Relaxed structures from a DFT study of Mg on Si's site at the C core of the basal 90° Shockley partial in SiC (P63mc)

They can include metastable forms and reference structures, such as a clean host or a free molecule. Learned potentials proposed many of the starting structures, and made any amorphous part.

The defect in the dipole's cell (C448MgSi447, net moment 2 μB), relaxed in r2SCAN with forces of up to 0.11 eV/Å left:
896
Lattice="19.5304 -20.1947 -1.4829 17.7455 20.1947 1.5496 0 0 12.3107" pbc="T T T"
C 7.021 -2.974 -0.072
Si 5.34 -2.253 -0.092
C 19.105 -17.969 -0.033
Si 20.903 -17.344 -0.031
C 20.985 -15.451 -0.008
C 15.69 -15.425 -0.014
Si 17.464 -14.802 -0.008
Si 22.778 -14.825 -0.001
C 17.5 -12.909 0.013
C 22.816 -12.92 0.024
Si 15.737 -12.278 0.014
Si 21.042 -12.285 0.022
Si 26.389 -12.305 0.046
C 10.429 -10.42 0.024
C 15.737 -10.399 0.032
C 21.052 -10.39 0.04
Si 13.964 -9.782 0.032
Si 19.273 -9.76 0.04
Si 24.618 -9.743 0.049
C 8.648 -7.959 0.007
Si 10.421 -7.367 0.037
C 31.813 -5.312 0.027
Si 6.939 -4.856 -0.027
Si 28.179 -4.571 0.035
C 33.737 -2.809 -0.006
C 28.17 -2.598 0.001
Si 31.969 -2.148 -0.023
C 26.398 -10.388 0.051
C 13.942 -7.904 0.05
C 19.25 -7.864 0.059
C 24.615 -7.826 0.064
C 29.973 -7.817 0.051
Si 15.698 -7.264 0.057
Si 21.022 -7.23 0.065
Si 26.399 -7.172 0.065
C 10.413 -5.519 0.059
C 15.648 -5.384 0.079
C 20.968 -5.339 0.085
C 26.383 -5.252 0.08
Si 12.144 -4.831 0.077
Si 17.394 -4.73 0.086
Si 22.737 -4.691 0.093
C 12.089 -2.953 0.119
C 17.284 -2.839 0.108
C 22.621 -2.799 0.123
Si 10.325 -2.455 0.134
Si 15.489 -2.222 0.118
Si 20.793 -2.187 0.116
Si 26.225 -2.074 0.131
C 15.287 -0.336 0.126
C 20.578 -0.304 0.134
Si 18.772 0.321 0.122
Si 13.455 0.265 0.189
Si 24.047 0.369 0.193
C 9.789 -0.658 0.322
C 25.842 -0.219 0.299
C 8.402 -0.567 1.126
C 29.623 -0.193 1.302
C 2.94 -0.318 1.418
Si 4.768 0.297 1.375
Si 31.413 0.387 1.424
C 4.941 2.186 1.436
Si 6.782 2.772 1.444
Si 18.246 -17.332 1.508
C 23.659 -15.47 1.535
C 18.33 -15.441 1.528
Si 14.834 -14.778 1.528
Si 20.111 -14.812 1.534
C 14.858 -12.896 1.549
Si 7.766 -7.36 1.54
C 7.78 -5.503 1.524
C 4.439 -2.877 1.454
C 31 -2.756 1.529
Si 7.899 -2.405 1.459
Si 2.715 -2.214 1.456
Si 34.671 -2.184 1.526
Si 29.209 -2.049 1.499
C 34.883 -0.29 1.489
Si 36.686 0.334 1.502
C 31.588 2.275 1.498
Si 33.361 2.882 1.512
Si 28.167 3.019 1.524
C 6.823 4.681 1.497
C 28.179 4.867 1.54
Si 29.949 5.449 1.538
C 12.207 9.788 1.549
Si 10.43 10.447 1.542
Si 15.776 10.41 1.55
C 15.8 12.313 1.53
C 21.1 12.283 1.536
Si 17.584 12.932 1.528
Si 22.872 12.884 1.538
Si 12.242 12.98 1.528
C 17.645 14.826 1.508
C 22.911 14.763 1.516
Si 14.1 15.488 1.504
Si 19.435 15.452 1.504
C 19.556 17.35 1.475
Si 17.812 17.996 1.473
C 20.152 -12.913 1.556
C 25.489 -12.94 1.578
Si 13.092 -12.275 1.551
Si 18.384 -12.283 1.556
Si 23.713 -12.292 1.568
C 13.089 -10.409 1.567
C 18.389 -10.395 1.575
C 23.725 -10.386 1.584
Si 11.314 -9.812 1.566
Si 16.614 -9.767 1.575
Si 21.942 -9.753 1.583
Si 27.291 -9.739 1.594
C 11.302 -7.951 1.578
C 16.589 -7.878 1.595
C 21.928 -7.849 1.601
C 27.296 -7.812 1.601
Si 13.055 -7.302 1.592
Si 18.352 -7.244 1.601
Si 23.706 -7.207 1.606
Si 29.08 -7.165 1.589
C 13.02 -5.429 1.618
C 18.296 -5.357 1.622
C 23.665 -5.308 1.626
C 29.093 -5.231 1.576
Si 9.545 -4.937 1.602
Si 14.762 -4.764 1.624
Si 20.054 -4.714 1.629
Si 30.925 -4.656 1.563
Si 25.445 -4.643 1.63
C 15.936 2.2 1.641
C 21.248 2.229 1.643
C 10.475 2.277 1.605
C 26.431 2.389 1.637
Si 12.272 2.793 1.622
Si 17.697 2.836 1.634
Si 22.986 2.875 1.643
C 12.249 4.705 1.594
C 17.614 4.726 1.607
C 22.92 4.759 1.609
Si 8.629 5.31 1.555
Si 14.022 5.345 1.596
Si 19.377 5.364 1.605
Si 24.663 5.428 1.595
C 8.634 7.238 1.552
C 13.997 7.253 1.575
C 19.339 7.257 1.582
C 24.642 7.298 1.577
C 29.955 7.318 1.558
Si 12.206 7.875 1.566
Si 17.558 7.879 1.577
Si 22.868 7.891 1.579
Si 28.18 7.917 1.562
C 17.55 9.772 1.556
C 22.855 9.763 1.563
Si 21.088 10.395 1.557
Si 26.397 10.373 1.566
C 9.558 -3.105 1.66
C 14.669 -2.889 1.652
C 19.936 -2.822 1.652
C 25.351 -2.744 1.667
Si 12.894 -2.271 1.663
Si 18.127 -2.203 1.65
Si 23.486 -2.156 1.667
C 12.719 -0.452 1.707
C 17.926 -0.318 1.664
C 23.219 -0.279 1.718
Si 16.11 0.305 1.67
Si 21.418 0.338 1.678
Si 26.624 0.544 1.881
Mg 10.711 0.241 1.997
Si 7.492 0.215 2.792
Si 28.833 0.548 2.805
C 5.628 -0.364 2.887
C 19.105 -17.97 3.045
Si 20.902 -17.345 3.046
Si 6.932 -4.868 3.048
C 7.007 -2.994 3
Si 5.331 -2.261 2.982
C 32.24 -0.261 2.977
Si 2.076 0.322 2.964
Si 34.038 0.35 3.023
C 7.686 2.106 2.981
C 2.243 2.213 2.986
C 34.207 2.239 3.049
C 29.009 2.394 3.041
Si 4.057 2.828 2.982
Si 30.768 2.943 3.044
Si 5.932 5.337 3.037
C 14.977 14.844 3.046
C 20.29 14.807 3.048
Si 22.07 15.419 3.045
Si 16.779 15.466 3.042
C 16.897 17.364 3.017
C 20.985 -15.451 3.069
C 15.69 -15.425 3.063
Si 17.464 -14.802 3.07
Si 22.777 -14.825 3.077
C 17.5 -12.909 3.091
C 22.815 -12.92 3.101
Si 15.737 -12.278 3.092
Si 21.042 -12.286 3.099
Si 26.387 -12.305 3.125
C 10.429 -10.42 3.102
C 15.737 -10.399 3.11
C 21.052 -10.39 3.117
C 26.398 -10.388 3.129
Si 13.963 -9.782 3.11
Si 19.273 -9.76 3.118
Si 24.618 -9.743 3.127
C 8.647 -7.957 3.086
C 13.941 -7.904 3.128
C 19.251 -7.864 3.137
C 24.615 -7.827 3.142
C 29.973 -7.818 3.129
Si 10.421 -7.366 3.117
Si 15.698 -7.263 3.138
Si 21.022 -7.23 3.143
Si 26.399 -7.173 3.143
C 10.411 -5.516 3.142
C 31.814 -5.312 3.105
Si 28.179 -4.571 3.113
C 33.737 -2.809 3.071
C 28.17 -2.598 3.078
Si 31.969 -2.148 3.055
Si 9.548 2.744 3.101
C 9.515 4.671 3.127
C 14.933 4.711 3.142
C 20.275 4.736 3.148
C 25.545 4.83 3.135
C 30.813 4.815 3.072
Si 11.32 5.313 3.123
Si 16.707 5.352 3.14
Si 22.029 5.379 3.144
Si 27.3 5.464 3.09
C 11.31 7.235 3.107
C 16.671 7.253 3.118
C 21.995 7.265 3.121
C 27.295 7.324 3.099
Si 9.53 7.877 3.094
Si 14.886 7.878 3.111
Si 20.218 7.881 3.118
Si 25.519 7.908 3.112
C 9.537 9.799 3.082
C 14.883 9.778 3.093
C 20.207 9.766 3.098
C 25.51 9.769 3.107
Si 13.105 10.423 3.086
Si 18.437 10.403 3.092
Si 23.737 10.381 3.099
C 13.127 12.334 3.069
C 18.457 12.3 3.071
C 23.738 12.255 3.082
Si 14.92 12.947 3.066
Si 20.233 12.916 3.07
C 15.647 -5.383 3.162
C 20.968 -5.339 3.163
C 26.383 -5.252 3.157
Si 12.136 -4.819 3.158
Si 17.393 -4.729 3.165
Si 22.737 -4.691 3.171
C 12.066 -2.927 3.2
C 17.279 -2.838 3.189
C 22.621 -2.798 3.201
Si 10.291 -2.434 3.227
Si 15.483 -2.222 3.191
Si 20.793 -2.187 3.194
Si 26.225 -2.074 3.209
C 15.27 -0.336 3.227
C 20.577 -0.304 3.213
Si 13.428 0.263 3.227
Si 18.77 0.322 3.201
C 13.229 2.166 3.175
C 18.604 2.214 3.177
C 23.867 2.259 3.188
Si 15.007 2.814 3.169
Si 20.355 2.85 3.176
Si 25.57 2.969 3.174
Si 24.047 0.369 3.271
C 25.842 -0.219 3.377
C 9.688 -0.67 3.787
C 8.232 -0.607 4.271
C 29.623 -0.193 4.379
C 4.436 -2.879 4.534
Si 2.712 -2.216 4.534
C 2.933 -0.32 4.495
Si 4.757 0.294 4.458
Si 31.413 0.387 4.502
C 4.938 2.183 4.515
Si 6.777 2.773 4.526
C 18.01 19.892 4.523
Si 18.246 -17.333 4.586
C 23.656 -15.47 4.612
C 18.329 -15.442 4.606
Si 14.834 -14.778 4.606
Si 20.111 -14.812 4.611
C 14.858 -12.896 4.627
C 20.152 -12.913 4.633
Si 13.092 -12.275 4.628
Si 18.384 -12.283 4.634
Si 23.712 -12.292 4.646
C 13.088 -10.409 4.645
Si 11.314 -9.812 4.644
Si 7.765 -7.36 4.619
C 7.775 -5.503 4.606
Si 30.925 -4.656 4.641
C 31 -2.756 4.607
Si 7.844 -2.441 4.554
Si 34.671 -2.184 4.604
Si 29.209 -2.049 4.577
C 34.883 -0.29 4.567
Si 36.686 0.334 4.58
C 31.588 2.275 4.575
Si 33.362 2.882 4.589
Si 28.167 3.019 4.602
C 6.819 4.682 4.576
C 28.179 4.867 4.618
Si 8.623 5.31 4.641
Si 29.949 5.449 4.616
C 8.632 7.238 4.636
C 29.955 7.318 4.636
Si 12.204 7.872 4.644
Si 28.18 7.917 4.64
C 12.207 9.786 4.627
C 17.55 9.772 4.634
C 22.855 9.763 4.641
Si 10.43 10.446 4.62
Si 15.776 10.41 4.628
Si 21.087 10.393 4.634
Si 26.397 10.374 4.644
C 15.8 12.313 4.608
C 21.098 12.281 4.613
Si 17.584 12.932 4.606
Si 22.869 12.88 4.615
Si 12.243 12.979 4.605
C 17.645 14.825 4.585
C 22.906 14.758 4.593
Si 14.1 15.488 4.581
Si 19.435 15.451 4.581
C 19.556 17.349 4.551
Si 17.812 17.996 4.55
C 25.487 -12.941 4.655
C 18.389 -10.395 4.652
C 23.725 -10.386 4.661
Si 16.614 -9.767 4.653
Si 21.942 -9.753 4.661
Si 27.291 -9.74 4.671
C 11.302 -7.95 4.655
C 16.589 -7.879 4.673
C 21.928 -7.849 4.678
C 27.296 -7.813 4.678
Si 13.054 -7.3 4.668
Si 18.352 -7.244 4.679
Si 23.706 -7.207 4.684
Si 29.08 -7.165 4.666
C 13.016 -5.424 4.693
C 18.295 -5.356 4.7
C 23.665 -5.308 4.704
C 29.093 -5.231 4.654
Si 9.541 -4.936 4.686
Si 14.75 -4.753 4.701
Si 20.054 -4.713 4.707
Si 25.445 -4.643 4.707
C 14.642 -2.859 4.729
C 19.934 -2.821 4.73
C 25.351 -2.744 4.745
Si 12.854 -2.26 4.747
Si 18.125 -2.201 4.728
Si 23.486 -2.156 4.744
C 17.924 -0.316 4.744
C 10.503 2.106 4.71
C 15.933 2.202 4.717
C 21.248 2.229 4.72
C 26.431 2.389 4.715
Si 12.306 2.775 4.705
Si 17.697 2.837 4.71
Si 22.986 2.875 4.721
C 12.235 4.679 4.672
C 17.613 4.726 4.685
C 22.921 4.759 4.687
Si 14.019 5.335 4.673
Si 19.377 5.364 4.682
Si 24.663 5.428 4.673
C 13.991 7.244 4.652
C 19.339 7.257 4.66
C 24.642 7.298 4.655
Si 17.558 7.879 4.654
Si 22.868 7.891 4.656
C 9.534 -3.101 4.759
C 12.547 -0.376 4.813
C 23.22 -0.278 4.796
Si 16.108 0.309 4.75
Si 21.419 0.338 4.756
Si 10.693 0.228 5.013
Si 26.624 0.544 4.958
Si 7.448 0.204 5.867
Si 28.834 0.548 5.883
C 5.6 -0.365 5.979
Si 2.073 0.322 6.043
C 19.105 -17.97 6.123
Si 20.902 -17.345 6.125
C 20.984 -15.451 6.147
C 15.69 -15.425 6.141
Si 17.464 -14.802 6.148
Si 6.925 -4.872 6.136
C 6.988 -3.004 6.101
C 33.738 -2.809 6.149
Si 5.319 -2.262 6.07
Si 31.969 -2.148 6.132
C 32.24 -0.262 6.055
Si 34.038 0.35 6.101
C 7.677 2.103 6.056
C 2.241 2.213 6.064
C 34.207 2.239 6.126
C 29.009 2.394 6.119
Si 4.054 2.828 6.061
Si 30.768 2.942 6.122
C 30.813 4.815 6.149
Si 5.929 5.337 6.115
C 13.127 12.334 6.147
C 18.457 12.299 6.148
Si 14.92 12.947 6.143
Si 20.232 12.915 6.148
C 14.977 14.844 6.123
C 20.288 14.806 6.126
Si 22.068 15.416 6.124
Si 16.779 15.466 6.12
C 16.897 17.364 6.094
Si 22.776 -14.825 6.155
C 17.5 -12.909 6.169
C 22.814 -12.92 6.179
Si 15.737 -12.278 6.169
Si 21.042 -12.285 6.177
Si 26.389 -12.308 6.201
C 10.429 -10.42 6.179
C 15.736 -10.399 6.188
C 21.052 -10.39 6.195
C 26.399 -10.391 6.207
Si 13.963 -9.781 6.187
Si 19.273 -9.76 6.195
Si 24.619 -9.744 6.204
C 8.648 -7.957 6.164
C 13.941 -7.902 6.204
C 19.251 -7.864 6.214
C 24.616 -7.827 6.219
C 29.974 -7.817 6.206
Si 10.421 -7.365 6.195
Si 15.697 -7.26 6.213
Si 21.022 -7.23 6.22
Si 26.399 -7.173 6.221
C 10.413 -5.516 6.22
C 15.643 -5.376 6.236
C 20.968 -5.339 6.241
C 26.384 -5.252 6.235
C 31.814 -5.312 6.182
Si 12.138 -4.82 6.237
Si 17.391 -4.727 6.242
Si 22.737 -4.691 6.249
Si 28.18 -4.571 6.191
C 28.17 -2.599 6.156
Si 9.538 2.703 6.213
C 9.524 4.635 6.193
C 14.933 4.712 6.22
C 20.275 4.737 6.226
C 25.545 4.83 6.213
Si 11.32 5.301 6.204
Si 16.708 5.353 6.218
Si 22.029 5.38 6.221
Si 27.3 5.464 6.168
C 11.309 7.227 6.184
C 16.67 7.253 6.196
C 21.995 7.266 6.199
C 27.295 7.324 6.177
Si 9.53 7.876 6.172
Si 14.884 7.875 6.189
Si 20.218 7.881 6.195
Si 25.519 7.908 6.19
C 9.538 9.798 6.16
C 14.882 9.776 6.169
C 20.206 9.765 6.176
C 25.51 9.769 6.184
Si 13.105 10.422 6.163
Si 18.437 10.403 6.169
Si 23.736 10.38 6.177
C 23.737 12.254 6.16
C 12.076 -2.933 6.282
C 17.273 -2.835 6.264
C 22.621 -2.798 6.278
Si 10.313 -2.407 6.319
Si 15.476 -2.219 6.269
Si 20.793 -2.187 6.271
Si 26.225 -2.074 6.286
C 15.245 -0.334 6.293
C 20.578 -0.303 6.291
Si 13.416 0.281 6.332
Si 18.771 0.323 6.278
Si 24.048 0.369 6.348
C 13.24 2.173 6.263
C 18.604 2.215 6.254
C 23.867 2.26 6.266
Si 15.017 2.819 6.251
Si 20.355 2.85 6.253
Si 25.57 2.969 6.251
C 25.843 -0.219 6.454
C 9.876 -0.573 6.648
C 8.308 -0.566 7.275
C 29.623 -0.193 7.457
Si 4.747 0.295 7.538
C 4.429 -2.88 7.617
Si 7.884 -2.402 7.612
Si 2.708 -2.214 7.615
C 2.926 -0.319 7.577
C 34.883 -0.29 7.645
Si 31.413 0.387 7.58
C 4.936 2.185 7.594
Si 6.775 2.774 7.603
C 19.555 17.349 7.63
Si 17.811 17.996 7.628
C 18.009 19.892 7.601
Si 18.246 -17.333 7.664
C 23.657 -15.469 7.69
C 18.329 -15.441 7.684
Si 14.834 -14.778 7.683
Si 20.111 -14.811 7.689
C 14.858 -12.896 7.704
C 20.152 -12.913 7.711
C 25.487 -12.94 7.732
Si 13.092 -12.275 7.706
Si 18.384 -12.283 7.711
Si 23.712 -12.291 7.723
C 13.089 -10.409 7.722
C 18.389 -10.395 7.73
C 23.725 -10.386 7.739
Si 11.314 -9.813 7.721
Si 16.614 -9.766 7.73
Si 21.942 -9.753 7.738
Si 27.291 -9.74 7.749
C 11.304 -7.952 7.732
C 16.588 -7.876 7.749
Si 7.767 -7.359 7.698
Si 13.055 -7.301 7.746
Si 29.08 -7.165 7.744
C 7.779 -5.504 7.684
C 29.093 -5.231 7.731
Si 30.925 -4.656 7.718
C 31 -2.756 7.685
Si 34.671 -2.184 7.682
Si 29.209 -2.049 7.655
Si 36.686 0.334 7.659
C 31.588 2.275 7.653
Si 33.362 2.882 7.667
Si 28.167 3.019 7.68
C 6.819 4.682 7.652
C 28.179 4.867 7.695
Si 8.627 5.295 7.715
Si 29.949 5.449 7.694
C 8.635 7.228 7.708
C 13.991 7.243 7.731
C 19.339 7.257 7.737
C 24.642 7.298 7.733
C 29.954 7.317 7.714
Si 12.204 7.869 7.721
Si 17.558 7.879 7.732
Si 22.868 7.891 7.734
Si 28.18 7.917 7.717
C 12.207 9.784 7.704
C 17.55 9.771 7.711
C 22.855 9.763 7.719
Si 10.431 10.447 7.697
Si 15.776 10.409 7.705
Si 21.087 10.393 7.712
Si 26.397 10.374 7.722
C 15.8 12.312 7.685
C 21.097 12.279 7.691
Si 17.584 12.932 7.683
Si 22.867 12.879 7.694
Si 12.243 12.98 7.683
C 17.644 14.825 7.663
C 22.901 14.754 7.673
Si 14.1 15.488 7.659
Si 19.434 15.451 7.66
C 21.928 -7.849 7.756
C 27.296 -7.812 7.756
Si 18.352 -7.243 7.755
Si 23.706 -7.207 7.761
C 13.019 -5.427 7.771
C 18.294 -5.356 7.776
C 23.665 -5.308 7.781
Si 9.542 -4.925 7.76
Si 14.752 -4.753 7.78
Si 20.053 -4.713 7.783
Si 25.445 -4.643 7.785
C 9.554 -3.092 7.827
C 14.649 -2.86 7.809
C 19.933 -2.821 7.806
C 25.352 -2.744 7.822
Si 12.866 -2.26 7.83
Si 18.123 -2.201 7.804
Si 23.487 -2.156 7.822
C 17.918 -0.316 7.816
Si 16.102 0.309 7.825
Si 21.421 0.338 7.832
C 10.508 2.092 7.801
C 15.936 2.202 7.795
C 21.249 2.229 7.797
C 26.431 2.389 7.792
Si 12.305 2.775 7.794
Si 17.699 2.837 7.789
Si 22.986 2.876 7.798
C 12.236 4.678 7.753
C 17.614 4.726 7.762
C 22.921 4.76 7.764
Si 14.02 5.334 7.753
Si 19.378 5.364 7.76
Si 24.663 5.429 7.75
C 12.576 -0.375 7.907
C 23.221 -0.278 7.873
Si 26.624 0.544 8.036
Si 10.711 0.196 8.068
Si 7.488 0.211 8.917
C 5.62 -0.361 9.043
Si 28.834 0.548 8.96
Si 5.331 -2.256 9.14
C 32.24 -0.261 9.133
Si 2.075 0.322 9.125
C 7.685 2.108 9.13
C 2.242 2.213 9.143
Si 4.056 2.829 9.14
C 19.105 -17.969 9.201
Si 20.902 -17.344 9.203
C 20.985 -15.45 9.225
C 15.69 -15.425 9.219
Si 17.464 -14.802 9.225
Si 22.777 -14.824 9.233
C 17.5 -12.909 9.246
Si 15.737 -12.278 9.247
C 8.648 -7.958 9.241
Si 6.933 -4.86 9.207
C 7.007 -2.985 9.161
C 33.738 -2.809 9.227
C 28.17 -2.598 9.233
Si 31.969 -2.148 9.21
Si 34.038 0.35 9.179
C 34.207 2.239 9.204
C 29.009 2.394 9.197
Si 30.768 2.942 9.199
C 30.813 4.815 9.227
Si 5.929 5.338 9.192
Si 27.3 5.464 9.245
Si 9.531 7.878 9.245
C 9.538 9.799 9.236
C 14.882 9.776 9.247
Si 13.106 10.422 9.24
Si 18.437 10.403 9.247
C 13.127 12.334 9.224
C 18.456 12.299 9.226
C 23.738 12.254 9.238
Si 14.92 12.947 9.221
Si 20.232 12.915 9.226
C 14.977 14.844 9.201
C 20.286 14.805 9.204
Si 22.065 15.417 9.204
Si 16.779 15.466 9.198
C 16.897 17.364 9.173
C 22.815 -12.919 9.257
Si 21.042 -12.285 9.255
Si 26.387 -12.304 9.277
C 10.429 -10.421 9.256
C 15.737 -10.399 9.265
C 21.052 -10.39 9.273
C 26.397 -10.388 9.284
Si 13.964 -9.782 9.265
Si 19.273 -9.76 9.273
Si 24.618 -9.742 9.282
C 13.942 -7.904 9.281
C 19.251 -7.864 9.291
C 24.615 -7.826 9.297
C 29.973 -7.817 9.284
Si 10.422 -7.367 9.27
Si 15.697 -7.261 9.29
Si 21.022 -7.23 9.297
Si 26.399 -7.173 9.298
C 10.415 -5.52 9.291
C 15.645 -5.377 9.313
C 20.968 -5.339 9.318
C 26.384 -5.252 9.313
C 31.814 -5.312 9.26
Si 12.14 -4.824 9.314
Si 17.393 -4.728 9.319
Si 22.737 -4.691 9.326
Si 28.179 -4.571 9.268
C 17.278 -2.836 9.342
Si 20.793 -2.187 9.348
C 13.245 2.174 9.344
C 18.605 2.215 9.331
C 23.867 2.26 9.344
Si 9.547 2.703 9.296
Si 15.02 2.82 9.331
Si 20.356 2.851 9.331
Si 25.57 2.969 9.329
C 9.526 4.637 9.269
C 14.935 4.713 9.298
C 20.275 4.737 9.303
C 25.545 4.83 9.29
Si 11.321 5.304 9.284
Si 16.709 5.354 9.296
Si 22.03 5.38 9.299
C 11.31 7.229 9.262
C 16.671 7.253 9.273
C 21.995 7.266 9.276
C 27.295 7.324 9.255
Si 14.884 7.876 9.267
Si 20.219 7.881 9.273
Si 25.519 7.908 9.268
C 20.206 9.766 9.254
C 25.51 9.769 9.262
Si 23.737 10.381 9.255
C 12.085 -2.938 9.358
C 22.621 -2.798 9.355
Si 10.324 -2.41 9.392
Si 15.482 -2.219 9.351
Si 26.225 -2.074 9.364
C 15.258 -0.334 9.374
C 20.579 -0.304 9.365
Si 13.432 0.281 9.421
Si 18.773 0.323 9.352
Si 24.047 0.369 9.426
C 25.842 -0.219 9.532
C 9.901 -0.573 9.708
C 8.315 -0.56 10.34
C 29.623 -0.193 10.535
Si 4.774 0.295 10.613
Si 18.246 -17.332 10.741
C 4.441 -2.875 10.692
Si 7.895 -2.396 10.68
Si 2.716 -2.214 10.692
Si 29.209 -2.049 10.732
C 2.942 -0.318 10.656
C 34.882 -0.29 10.723
Si 36.685 0.334 10.737
Si 31.413 0.387 10.657
C 4.942 2.186 10.67
C 31.588 2.275 10.731
Si 6.781 2.776 10.678
Si 33.361 2.882 10.745
C 6.82 4.685 10.727
C 17.644 14.825 10.741
C 22.907 14.76 10.75
Si 14.1 15.488 10.737
Si 19.434 15.451 10.738
C 19.554 17.349 10.711
Si 17.811 17.996 10.708
C 18.01 19.892 10.682
C 23.659 -15.469 10.768
C 18.329 -15.441 10.761
Si 14.834 -14.778 10.761
Si 20.111 -14.811 10.767
C 14.858 -12.896 10.782
C 20.152 -12.913 10.789
C 25.489 -12.94 10.81
Si 13.092 -12.275 10.783
Si 18.384 -12.283 10.789
Si 23.713 -12.292 10.801
C 13.089 -10.409 10.8
C 18.389 -10.395 10.807
C 23.725 -10.386 10.816
Si 11.314 -9.813 10.798
Si 16.614 -9.767 10.807
Si 21.942 -9.753 10.816
Si 27.291 -9.739 10.827
C 11.303 -7.952 10.809
C 16.589 -7.879 10.826
C 21.928 -7.849 10.833
C 27.296 -7.812 10.834
Si 7.765 -7.36 10.774
Si 13.056 -7.304 10.822
Si 18.352 -7.244 10.833
Si 23.706 -7.206 10.839
Si 29.08 -7.165 10.822
C 7.777 -5.504 10.758
C 13.022 -5.433 10.846
C 29.093 -5.231 10.809
Si 9.541 -4.939 10.828
Si 30.925 -4.656 10.796
C 31 -2.756 10.762
Si 34.67 -2.184 10.76
Si 28.167 3.019 10.757
C 12.238 4.682 10.831
C 17.615 4.727 10.84
C 22.92 4.759 10.842
C 28.179 4.867 10.773
Si 8.625 5.314 10.785
Si 14.021 5.336 10.832
Si 19.378 5.364 10.838
Si 24.663 5.428 10.828
Si 29.949 5.449 10.771
C 8.633 7.241 10.779
C 13.992 7.246 10.809
C 19.339 7.257 10.815
C 24.642 7.298 10.81
C 29.955 7.317 10.791
Si 12.205 7.874 10.799
Si 17.558 7.88 10.81
Si 22.868 7.891 10.812
Si 28.18 7.917 10.795
C 12.207 9.787 10.781
C 17.55 9.772 10.789
C 22.855 9.763 10.796
Si 10.43 10.447 10.775
Si 15.776 10.41 10.782
Si 21.087 10.394 10.79
Si 26.397 10.374 10.8
C 15.8 12.313 10.763
C 21.098 12.281 10.769
Si 17.584 12.932 10.761
Si 22.87 12.882 10.771
Si 12.243 12.98 10.76
C 18.296 -5.357 10.854
C 23.665 -5.308 10.859
Si 14.754 -4.756 10.858
Si 20.054 -4.714 10.861
Si 25.445 -4.643 10.863
C 9.553 -3.116 10.884
C 14.655 -2.863 10.887
C 19.936 -2.822 10.883
C 25.351 -2.744 10.9
Si 12.872 -2.262 10.907
Si 18.129 -2.202 10.882
Si 23.486 -2.156 10.899
C 17.932 -0.317 10.89
Si 16.121 0.308 10.901
Si 21.418 0.338 10.91
C 10.51 2.103 10.879
C 15.939 2.203 10.873
C 21.248 2.229 10.875
C 26.431 2.389 10.87
Si 12.309 2.776 10.876
Si 17.7 2.837 10.867
Si 22.986 2.875 10.876
C 12.588 -0.378 10.984
C 23.219 -0.279 10.951
Si 10.73 0.211 11.135
Si 26.624 0.544 11.114
Si 7.529 0.231 11.997
Si 28.833 0.548 12.038
C 5.649 -0.359 12.13
C 32.239 -0.261 12.21
Si 2.078 0.323 12.199
C 7.695 2.121 12.207
C 2.243 2.214 12.22
Si 4.058 2.829 12.216
Si 34.037 0.35 12.256
C 34.207 2.24 12.282
C 29.009 2.394 12.274
Si 30.768 2.943 12.277
C 9.518 4.678 12.326
C 30.813 4.815 12.305
Si 5.932 5.338 12.269
Si 27.3 5.463 12.323
C 11.312 7.239 12.338
C 27.295 7.324 12.332
Si 9.53 7.879 12.323
Si 14.886 7.879 12.344
Si 25.519 7.908 12.345
C 9.537 9.8 12.314
C 14.883 9.778 12.324
C 20.207 9.766 12.332
C 25.51 9.768 12.34
Si 13.106 10.423 12.318
Si 18.437 10.403 12.325
Si 23.736 10.381 12.333
C 13.127 12.335 12.302
C 18.458 12.3 12.304
C 23.737 12.254 12.315
Si 14.92 12.947 12.298
Si 20.234 12.917 12.303
C 14.977 14.844 12.279
C 20.29 14.807 12.282
Si 22.071 15.42 12.28
Si 16.778 15.466 12.276
C 16.896 17.364 12.251
C 13.244 2.17 12.422
C 18.604 2.214 12.41
C 23.866 2.259 12.421
Si 9.557 2.753 12.375
Si 15.014 2.818 12.409
Si 20.355 2.85 12.409
Si 25.57 2.969 12.407
C 14.937 4.714 12.376
C 20.275 4.737 12.381
C 25.545 4.83 12.368
Si 11.321 5.317 12.359
Si 16.709 5.354 12.373
Si 22.029 5.379 12.377
C 16.672 7.254 12.351
C 21.995 7.266 12.354
Si 20.219 7.882 12.351
C 18.012 19.892 13.758
